Relaxed structures from a DFT study of Ga on Hf's site near the interface of amorphous HfO2 on amorphous InGaZnO4

They can include metastable forms and reference structures, such as a clean host or a free molecule. Learned potentials proposed many of the starting structures, and made any amorphous part.

A periodic cell (Ga41Hf79In40O320Zn40, charge -1), relaxed in HSE06:
520
Lattice="11 11 0 -11 11 0 0 0 26.3517" pbc="T T T"
O 6.043 8.373 0.078
O -4.953 8.465 0.131
O -3.087 12.103 0.058
O 8.051 12.539 0.082
In -9.326 9.379 0.237
In 1.713 9.351 0.239
O 4.342 5.738 0.422
O -5.807 11.129 0.493
O 4.277 16.862 0.452
O 4.993 11.317 0.64
Ga 0.828 4.344 0.684
O 3.424 8.302 0.662
O -7.599 8.374 0.672
Ga 0.828 15.333 0.727
O -0.635 5.598 0.878
In -1.404 13.123 0.928
O -0.615 16.656 0.896
Zn -5.775 13.056 1.013
In -1.242 2.079 1.052
O 0.18 7.972 1.135
Zn 4.987 13.23 1.118
O 0.106 19.055 1.105
O 7.665 9.933 1.223
Zn -4.069 7.412 1.536
Zn 6.911 7.435 1.55
O -3.318 9.828 1.52
O -3.816 5.367 1.621
Zn 7.059 11.711 1.595
O -3.832 16.417 1.656
In -6.15 9.593 1.818
In 4.855 9.603 1.773
In -1.311 9.493 1.872
In 9.623 9.625 1.859
O -10.273 10.345 1.862
O 0.718 10.289 1.871
In -9.071 12.042 1.936
O 0.708 2.815 1.966
O 1.821 5.358 1.959
In 1.843 12.035 1.951
O 0.679 13.833 1.992
O 1.788 16.375 2
Zn -3.73 11.625 2.069
Ga -2.022 5.488 2.223
In 3.613 6.635 2.178
O -7.352 13.18 2.234
Ga -2.032 16.559 2.221
In 3.572 17.674 2.224
O -2.273 7.423 2.31
O -2.303 18.513 2.303
O 3.504 13.201 2.356
O -4.412 13.434 2.392
Ga 0.577 17.803 2.407
Ga 0.632 6.754 2.462
O 6.471 13.4 2.461
O -1.791 14.727 2.647
O -1.788 3.658 2.704
O 9.256 11.817 2.698
O -1.775 11.95 2.716
O -5.659 7.758 2.767
O 5.331 7.771 2.759
O 3.191 10.43 2.83
Zn 2.951 3.826 2.881
O -7.79 10.448 2.852
Zn -4.815 15.232 2.908
Zn 6.17 15.247 2.907
Zn 2.881 14.864 2.968
O 1.965 7.812 3.116
O 1.923 18.844 3.083
O 5.861 10.822 3.33
O -5.139 10.853 3.411
O 4.501 4.925 3.46
O 4.48 15.936 3.482
O -0.555 5.932 3.634
Ga -9.4 9.634 3.57
Ga 1.643 9.606 3.572
O -0.586 16.987 3.62
Zn -6.753 11.939 3.733
Zn 4.254 11.903 3.716
In 0.077 3.853 3.818
Zn 8.022 13.336 3.755
Zn -2.845 13.474 3.841
In 0.056 14.896 3.797
O -0.764 9.287 3.933
O -0.72 20.308 3.908
O -9.769 11.61 4.111
O 1.194 11.586 4.113
O -3.375 5.972 4.514
In -1.926 7.586 4.515
O -3.367 17.006 4.519
In -1.912 18.629 4.51
O 1.984 4.041 4.559
In -0.829 11.363 4.605
In 10.193 11.39 4.605
O 1.924 15.09 4.648
In -5.234 7.178 4.724
In 5.769 7.21 4.728
Ga 6.844 10.405 4.779
Ga -4.167 10.37 4.866
O 3.653 17.875 4.945
O 3.665 6.852 4.95
O -3.749 8.632 5.008
O 7.266 8.669 4.971
O -4.217 14.275 5.049
O 6.754 14.264 5.051
O -0.713 2.607 5.231
O 8.168 11.686 5.227
O -0.806 13.657 5.197
O -2.83 11.644 5.273
O -8.968 9.429 5.43
O 2.029 9.415 5.434
O -7.261 12.707 5.42
O 3.723 12.669 5.411
In 3.624 4.853 5.537
In 3.611 15.88 5.566
Ga -3.764 4.805 5.886
Ga -3.755 15.833 5.883
Ga -8.014 8.041 6.15
Ga 2.989 8.022 6.143
In -8.991 11.617 6.098
In 2.003 11.604 6.093
Zn -5.563 13.16 6.074
Zn 5.415 13.159 6.059
O -5.38 5.632 6.303
O 5.624 5.629 6.295
O -5.036 11.082 6.344
O 5.97 11.091 6.279
O -1.101 7.486 6.457
O -0.056 10.735 6.508
O -1.104 18.503 6.461
O -0.05 21.741 6.501
O -6.273 8.482 6.747
O 4.741 8.479 6.709
Zn 0.365 8.783 6.76
Zn 0.364 19.793 6.754
Ga -0.371 14.05 6.943
Ga -0.357 3.036 6.97
Ga -3.265 11.97 7.106
Ga 7.718 11.968 7.071
O 0.057 4.755 7.446
O -2.694 4.893 7.393
O 1.805 7.422 7.392
Ga 4.876 10.159 7.432
O -2.685 15.901 7.39
O 1.801 18.428 7.393
Ga -6.137 10.151 7.489
O 0.052 15.761 7.451
O 0.997 1.901 7.634
O 3.283 4.5 7.551
Ga -1.257 6.081 7.586
O 0.989 12.916 7.602
O 3.28 15.514 7.576
Ga -1.253 17.095 7.585
Zn -5.455 6.974 7.73
Zn 5.546 6.974 7.718
O -7.882 10.708 7.71
O 3.126 10.691 7.698
O -4.531 13.239 7.717
O 6.458 13.23 7.707
O -1.818 2.165 7.773
O -1.81 13.169 7.777
Zn 1.734 5.599 8.087
O -2.556 10.599 8.109
O 8.443 10.591 8.06
Zn 1.726 16.609 8.101
In -0.609 11.381 8.444
In 10.373 11.377 8.434
O -3.825 7.288 8.698
O 7.169 7.287 8.695
O 0.594 9.53 8.845
O 0.58 20.536 8.84
In -3.216 3.447 8.919
In -3.21 14.47 8.921
O 5.746 10.413 8.994
O -5.266 10.412 9.058
Zn 2.038 2.247 9.177
Ga 4.193 4.543 9.243
O 4.478 6.448 9.23
Zn 2.021 13.268 9.159
O -0.773 6.659 9.328
In -3.453 9.192 9.282
In 7.528 9.204 9.252
Ga -8.643 9.992 9.264
Ga 2.379 9.997 9.264
Ga 4.195 15.535 9.261
O 4.5 17.437 9.262
O -0.772 17.664 9.333
Zn 5.486 12.362 9.447
Zn -5.503 12.397 9.458
O -7.066 13.691 9.557
O 3.928 13.683 9.553
O -7.381 8.902 10.016
O -4.907 15.5 9.98
O 6.096 15.485 9.994
O 2.389 5.374 10.096
Ga -0.11 8.316 10.06
O 3.614 8.916 10.072
O 2.392 16.394 10.114
Ga -0.12 19.324 10.058
O -8.84 11.46 10.296
O 2.135 11.476 10.271
O -3.835 12.981 10.291
O 7.149 12.96 10.289
O -0.918 11.905 10.403
O 10.076 11.906 10.396
Ga 3.137 7.122 10.531
Ga 3.149 18.132 10.546
O -2.012 3.958 10.607
In -4.683 6.596 10.55
In 6.298 6.613 10.55
O -1.731 9.005 10.601
O -2.015 14.965 10.615
O -1.743 20.021 10.581
Ga -1.388 5.68 10.784
Ga -1.396 16.689 10.791
O 1.344 13.758 10.942
O 1.36 2.74 10.96
O 1.373 7.869 11.063
O -4.535 8.765 11.086
O 6.476 8.774 11.073
Ga -6.095 9.841 11.101
O 1.375 18.895 11.058
Ga 4.903 9.802 11.186
O 5.004 11.634 11.293
O -5.967 11.669 11.309
In -2.688 11.692 11.368
In 8.309 11.681 11.365
Zn -10.362 11.625 11.547
Ga 1.701 4.402 11.631
O -2.835 6.429 11.614
Zn 0.639 11.611 11.557
In 3.37 12.84 11.565
In -7.611 12.853 11.583
Ga 1.697 15.407 11.635
O -2.847 17.436 11.613
Zn -4.217 14.388 11.694
Zn 6.771 14.369 11.689
O 4.515 6.722 11.827
O -0.007 5.199 11.898
O -6.464 6.725 11.871
O -0.011 16.203 11.899
O 3.479 3.923 12.173
O 3.478 14.911 12.155
In -1.152 3.248 12.477
In -2.411 8.447 12.54
In -1.132 14.24 12.468
In -2.431 19.455 12.512
O 0.274 20.949 12.546
O 0.301 9.941 12.561
O -6.759 9.419 12.789
Ga 4.445 5.256 12.889
O 4.303 9.419 12.897
O -3.07 13.181 12.893
O 7.927 13.177 12.885
Ga 4.458 16.217 12.89
Ga 1.038 19.32 12.941
Ga 1.058 8.314 12.955
O -2.946 10.506 12.988
O 7.999 10.505 12.983
O -4.83 15.548 13.142
O 6.175 15.524 13.147
O -0.226 1.574 13.187
O -0.222 12.563 13.187
O -8.355 12.031 13.329
O 2.628 12.027 13.318
O -0.619 18.482 13.341
O -0.609 7.484 13.356
O 2.006 17.7 13.431
O 2.024 6.714 13.451
Zn -5.46 8.281 13.501
O 1.167 3.925 13.598
O 1.158 14.913 13.597
Zn -3.254 5.796 13.707
Zn 5.616 8.4 13.742
Zn -3.241 16.801 13.726
O -3.761 7.641 13.833
O 7.283 7.648 13.859
Zn 10.299 10.726 13.946
O -1.605 4.621 13.985
Zn -0.703 10.717 13.951
O -1.604 15.605 13.983
Hf 0.248 5.736 14.13
Zn -7.73 10.33 14.142
Hf 0.225 16.73 14.122
Zn 3.252 10.352 14.182
Hf 1.427 2.131 14.463
Hf 1.428 13.122 14.483
Hf -3.59 11.964 14.61
Hf 7.39 11.966 14.604
O 4.28 5.561 14.717
O 1.866 8.867 14.749
O 4.261 16.522 14.715
O 1.846 19.862 14.718
O -5.368 13.259 15.072
O 5.64 13.258 15.098
Hf 2.994 18.152 15.245
Hf 3.026 7.193 15.291
O -6.274 8.216 15.33
O 8.946 10.891 15.329
O -2.053 10.865 15.354
Hf -5.335 15.238 15.387
Hf 5.657 15.237 15.424
O 4.758 8.247 15.495
O -10.342 11.318 15.498
O 0.645 11.308 15.5
O -3.657 5.184 15.646
O -4.924 10.835 15.716
O 6.068 10.824 15.725
O -2.581 13.334 15.713
O 8.424 13.361 15.68
O -3.636 16.138 15.653
O 1.661 5.709 15.813
O 1.662 16.682 15.805
O 0.085 2.804 15.925
O -0.791 6 15.912
O -8.144 13.617 15.862
O 2.879 13.624 15.86
O 0.069 13.769 15.931
O -0.781 16.984 15.914
O -7.673 10.742 16.053
O 3.267 10.8 16.081
Hf -1.825 4.274 16.179
Hf -1.787 15.239 16.188
Hf -1.027 1.166 16.522
Hf -6.488 12.259 16.526
Hf -1.023 12.129 16.552
Hf 4.545 12.234 16.563
Hf -9.686 9.726 16.692
Hf 1.325 9.754 16.736
Hf -5.139 9.04 16.781
O 7.554 7.786 16.901
O -3.471 8.032 16.941
Hf 6.017 9.073 16.965
O -0.185 8.257 17.124
O 2.42 18.862 17.114
O -0.174 19.229 17.105
O 2.419 7.864 17.166
O -5.604 15.304 17.329
Hf 0.598 6.409 17.431
O 5.41 15.31 17.361
Hf 0.632 17.392 17.438
Hf 1.731 3.315 17.497
Hf 1.805 14.335 17.509
O -0.14 4.323 17.678
O 10.386 10.568 17.73
O -0.068 15.319 17.651
O -0.506 10.598 17.795
O -2.712 4.607 17.948
O -5.891 7.42 17.916
O 5.189 7.491 18.048
O -5.167 12.483 18.034
O 5.931 12.512 18.05
O -2.651 15.582 17.955
Hf -1.943 8.745 18.142
Hf -4.207 17.07 18.132
Hf -1.974 19.645 18.094
Hf -4.258 6.117 18.178
O -1.716 1.917 18.254
O 7.579 10.053 18.25
O -8.782 10.25 18.349
O -1.638 12.947 18.294
O -7.555 13.287 18.277
O 3.526 13.261 18.273
O 2.211 10.256 18.409
O 2.082 5.13 18.55
O -5.9 9.936 18.498
O 4.955 10.041 18.503
O -3.041 10.389 18.539
O 2.149 16.133 18.546
O 0.984 1.896 18.618
O 1.083 13.003 18.725
Hf -7.442 8.501 19.01
Hf 3.553 8.521 19.043
O -2.874 7.199 19.225
Hf -5.791 14.222 19.151
Hf 5.276 14.226 19.199
O -2.825 18.121 19.223
Hf -1.231 3.712 19.283
O -0.409 6.208 19.305
Hf -1.115 14.711 19.295
O -0.382 17.109 19.317
Hf 9.873 11.375 19.589
O -5.162 5.318 19.723
O 1.694 7.787 19.728
Hf 6.318 11.225 19.669
Hf -4.676 11.263 19.741
Hf -1.289 11.37 19.652
Hf -8.434 11.823 19.703
Hf 2.624 11.838 19.709
O -5.148 16.264 19.698
O 1.686 18.741 19.663
O -0.991 20.064 19.869
O -0.994 9.052 19.958
O -4.175 13.485 20.17
O 6.893 13.584 20.246
Hf 1.355 5.771 20.358
O -6.447 12.275 20.374
O 4.63 12.28 20.382
Hf 1.411 16.747 20.368
O -2.366 4.757 20.527
O -2.33 15.687 20.529
O -7.959 9.914 20.588
O 8.178 11.032 20.634
O -10.379 11.133 20.612
O 0.569 11.177 20.642
O -1.197 2.116 20.652
O 0.356 4.066 20.721
O -6.732 7.59 20.652
O 4.281 7.612 20.689
O 3.044 9.948 20.66
O -1.224 13.145 20.739
O 0.46 15.015 20.73
O -6.837 14.834 20.785
O 4.212 14.818 20.83
Hf -1.748 6.659 20.919
O -2.883 11.166 20.905
Hf -1.722 17.574 20.922
Hf 0.811 20.088 21.014
Hf 0.824 9.137 21.051
O -5.001 9.933 21.431
O 6.05 9.911 21.399
O -8.754 13.029 21.37
O 2.354 12.958 21.437
Hf 4.663 5.725 21.575
Hf 4.67 16.73 21.616
O 0.153 7.046 21.747
Hf -3.507 14.546 21.737
O 0.175 17.998 21.716
Hf -3.44 3.604 21.838
O -3.044 18.776 21.812
Hf 0.351 2.283 21.913
O -3.057 7.831 21.888
Hf 0.443 13.199 21.865
O 2.535 5.931 21.961
O 2.554 16.919 21.991
O -4.504 5.241 22.326
Hf -6.798 9.233 22.251
Hf 4.239 9.251 22.287
Hf 7.967 9.733 22.251
Hf -6.897 13.34 22.313
O -4.497 16.224 22.268
Hf -3.087 9.781 22.389
Hf 4.206 13.324 22.38
O -0.824 20.488 22.488
O 2.113 8.697 22.617
O -0.918 9.569 22.577
O 2.1 19.681 22.568
O -2.068 5.618 22.826
O -6.965 11.246 22.843
O -2.057 16.601 22.845
O 4.259 11.241 22.911
O -4.853 13.436 22.891
O -1.976 2.808 23.038
O 6.272 13.373 22.979
O -5.92 7.416 23.083
O 5.082 7.404 23.104
O 4.139 4.293 23.2
O -2.281 13.87 23.197
O 4.174 15.268 23.248
O 0.639 0.837 23.434
Hf 1.537 6.968 23.426
Hf 1.525 17.978 23.438
O 0.549 3.442 23.539
O 0.633 11.8 23.465
O 0.418 14.357 23.524
Hf -3.771 6.75 23.6
Hf -3.756 17.728 23.55
O 8.651 11.18 23.71
O 7.294 8.771 23.983
O -2.48 11.132 24.013
O -3.779 8.811 24.107
Hf -1.25 4.404 24.236
O -7.732 13.136 24.307
O 3.293 13.062 24.329
Hf -1.288 15.382 24.302
Hf -0.579 21.391 24.297
Hf -0.592 10.421 24.377
O -7.039 9.307 24.493
O 3.997 9.303 24.54
Hf 7.588 12.786 24.491
O 0.092 6.041 24.572
O -4.872 11.335 24.595
Hf -3.657 12.992 24.552
O 0.08 17.019 24.56
O 2.937 6.331 24.684
O 2.939 17.397 24.686
O -5.143 5.936 24.939
O 0.623 8.646 24.895
O 6.34 11.158 24.881
Hf -6.862 11.265 24.875
O -5.126 16.851 24.873
O 0.655 19.624 24.866
Hf 1.211 2.051 25.003
O -2.974 3.788 25.037
Hf 4.259 11.25 24.969
Hf 1.239 13.034 25.014
Hf 3.968 4.352 25.161
O -2.523 6.502 25.247
Hf 3.934 15.458 25.211
O -2.528 17.395 25.235
Hf 4.553 7.417 25.304
Hf -6.445 7.488 25.349
O -2.795 14.646 25.504
Ga 7.318 9.634 25.68
O -1.718 20.21 25.694
Hf -0.838 7.287 25.844
Hf -3.703 10.051 25.793
O -5.467 14.109 25.761
Hf -0.857 18.299 25.81
O -0.166 0.733 25.88
O -0.336 3.323 25.903
O -1.685 9.272 25.888
O -0.181 11.8 25.933
O -0.291 14.335 25.929
O 2.227 3.687 26.018
O 5.37 14.28 25.963
O 2.216 14.707 26.01
O -8.595 11.419 26.138
O 2.382 11.368 26.111
Zn -4.198 4.708 26.183
Zn -4.183 15.799 26.211
